With MACE-MPA-0 (machine-learned potential), we obtain for ordered Al₀.₅In₀.₅GaO₃ (space group Cm) (remark: doubtful: the cell and its end members may not have kept one structure) an energy of mixing from AlGaO3 and InGaO3 in the C2/m structure of 74.76 meV/atom.